{"compound": "cleavage of chlorine from surface-bound SiClF2, with SiF2 and Cl both staying adsorbed, on TaSi2(10-12) terminated by silicon", "method": "r2SCAN+rVV10//rev-vdW-DF2", "remark": "not checked against measurements", "reaction energy (each species adsorbed separately) [eV]": -0.16}
{"compound": "the reaction CH3C(O)NC* + O* → CH2C(O)NC* + OH* on Ni(111)", "method": "optB88-vdW//rev-vdW-DF2", "remark": "not checked against measurements", "reaction energy (each species adsorbed separately) [eV]": 1.00}
{"compound": "TaN", "space_group": "P-6m2", "system": "free-standing 0.72 nm thick (0001) film, 5 atomic layers, both faces Ta-terminated, with 6.7 Cl atoms/nm² adsorbed in an ordered layer on the top face, 300 K, current along [11-20]", "method": "PBEsol on rescaled r2SCAN geometries", "remark": "not checked against measurements; a slightly lower magnetic state may exist; the adsorbed atoms are so close that they probably repel and overlap; for the clean film: functionals differ widely on its moments", "ratio to the clean film's ballistic conductance (along the same crystal direction)": 0.556}
{"compound": "ZnGaInO4", "space_group": "P2/m, monoclinic", "system": "indium–oxygen divacancy (Va_{In}–Va_{O}), Ga and Zn ordered in rows, charge 0, spin 1/2, on the In site with 6 O at a mean 2.19 Å and the O site with 3 In and 1 Zn at a mean 2.12 Å, about Cs symmetry, nucleus: Ga with 5 O at 1.87 to 2.17 Å, 4.81 Å from the atom with the most spin, mean of 2 alike", "method": "HSE06", "remark": "the isotropic part lacks core polarization", "isotropic ⁶⁹Ga hyperfine coupling a [MHz]": -3.05, "axial ⁶⁹Ga hyperfine coupling b (A∥ = a + 2b) [MHz]": 0.21}
{"compound": "gaseous AuO⁻", "system": "singlet, anion of: gold monoxide", "method": "ωB97X-D3(BJ)", "Au-O distance [Å]": 1.862}
{"compound": "gaseous WO2(OEt)2⁺", "system": "doublet, cation of: diethoxodioxotungsten", "method": "ωB97X-D3(BJ)", "highest Hirshfeld spin population on one lone O on the central W": 0.88, "Hirshfeld spin population on each ethoxo ligand": 0}
{"compound": "InGaZnO4 (R3m) with Sn on 25% of the In sites (3.1×10²¹ cm⁻³)", "system": "crystal with Ga and Zn in separate layers, periodic array of neutral dopants, at the undoped r2SCAN lattice, no spin-orbit coupling", "method": "r²SCAN", "remark": "the same calculation in HSE06 missed its lab check", "optical effective mass along c (undoped host with as many electrons in rigid bands) [m_e]": 1.01, "optical effective mass perpendicular to c (undoped host with as many electrons in rigid bands) [m_e]": 0.561}
{"compound": "reaction 4 Zn(C2H5)2(g) + 2 MoOCl3(g) → Mo(s) + MoO2Cl2(g) + 4 Zn(C2H5)Cl(g) + 4 C2H4(g) + 2 H2(g)", "method": "ωB97M-V with measured sublimation enthalpies", "remark": "this method missed its lab check", "reaction enthalpy at 298 K [eV]": -1.67}
{"compound": "the reaction CH3N* → CH2N* + H* on Mo/Si-terminated tetragonal MoSi2(110)", "method": "harmonic transition-state theory on r2SCAN+rVV10//rev-vdW-DF2", "remark": "the same calculation in rev-vdW-DF2 missed its lab check on barriers", "log10 of the forward rate constant in s⁻¹ (200 °C)": 4.6, "log10 of the forward rate constant in s⁻¹ (300 °C)": 5.9, "log10 of the forward rate constant in s⁻¹ (400 °C)": 6.8, "log10 of the backward rate constant in s⁻¹ (300 °C, per site at unit coverages)": 9.1}
{"compound": "hydroxylated α-cristobalite SiO2(101) (single silanols, 4.9 OH/nm²)", "system": "C atom (in C8H20MoN3; bonded to 3 H and C; one of 6 alike) of the adsorbed product of the step O-Mo(NtBu)2(NMe2)* + NH3 → O-Mo(NtBu)2(NH2)* + HNMe2 (earlier: Mo(NtBu)2(NMe2)2 binds at O-H and loses NMe2 as HNMe2), θ = 0.61 nm⁻²", "method": "r2SCAN on r2SCAN+rVV10 geometries", "remark": "the product may have lower forms", "Bader charge of C (ground state) [e]": -0.03, "Bader charge of C (with the core hole, counting its charge) [e]": -1.10, "adsorbate's gain of Bader electrons with the core hole (which overstates the charge transfer)": 0.08, "range of the initial-state C 1s shifts over the like atoms (highest less lowest) [eV]": 0.30}
{"compound": "Ru(0001) with 1 ML of H in fcc sites", "system": "surface Ru atom (bonded to 2 H and 9 Ru, and to N of the adsorbate; 0.1 Å above the adsorbate-free surface's top heavy atom; one of 2 alike) beside intact adsorbed NH2, θ = 0.99 nm⁻²", "method": "RPBE ΔSCF on r2SCAN+rVV10 geometries", "remark": "at best metastable, as a reacted form is lower; a bond of the surface opens", "core-level Ru 3d5/2 binding energy (from the Fermi level, calibrated to one measured line) [eV]": 280.00, "core-level Ru 3d5/2 binding-energy shift (relative to the substrate's own line) [eV]": 0.01}
{"compound": "2H-WSe2", "system": "substitutional palladium on the tungsten site", "method": "G0W0@r2SCAN + r2SCAN+rVV10 relaxation energies", "remark": "less sure for a partly filled d or f shell; not converged with the cell's size; not checked against measurements", "transition level above valence band (+1/0) [eV]": 0.24, "transition level above valence band (0/-1) [eV]": 0.71}
{"compound": "SiClI3/Mo5Si3(110) (Si-terminated)", "method": "r2SCAN+rVV10//rev-vdW-DF2", "remark": "the same calculation in rev-vdW-DF2 missed its lab check; some starts fell apart, so it may be short-lived", "adsorption energy (negative if bound) [eV]": -2.45, "formation energy (against HCl(g), SiH4(g), HI(g) and H2(g)) [eV]": -5.31}
{"compound": "amorphous In-Ga-Zn oxide (In:Ga:Zn = 3:1:2)", "system": "In atom (neighbours O at 2.12, 2.17, 2.18, 2.22, 2.29 and 2.56 Å; nearest metal Zn at 3.09 Å; 3.07 Å from the defect) at interstitial H (charge 0; as H on metal; nearest metals In at 2.4 Å, Zn at 2.7 Å, Zn at 2.8 Å, Zn at 3.0 Å and In at 3.1 Å)", "method": "r²SCAN", "remark": "a learned potential made the glass; the structure isn't a minimum in HSE06; this form is never the stable one in HSE06", "net s spin on the atom (in its PAW sphere) [electrons]": -0.001, "net p spin on the atom (in its PAW sphere) [electrons]": -0.001, "net d spin on the atom (in its PAW sphere) [electrons]": 0.000}
{"compound": "trigonal YOF", "system": "substitutional phosphorus on the yttrium site", "method": "DD-RSH-CAM", "distance from the P atom to its nearest neighbour, O (charge +2) [Å]": 1.52, "displacement of the P atom from the lattice site (charge +2) [Å]": 0.93, "distance from the P atom to its nearest neighbour, O (charge 0) [Å]": 1.61, "displacement of the P atom from the lattice site (charge 0) [Å]": 0.63}
{"compound": "TiN(111) slab capped by a complete layer of NH in place of the next N plane", "system": "surface N atom (bonded to 6 Ti; 2.3 Å below the surface's top heavy atom; one of 12 alike)", "method": "r2SCAN+rVV10", "remark": "an idealized termination", "shortest bond length N-Ti [Å]": 2.11, "longest bond length N-Ti [Å]": 2.12}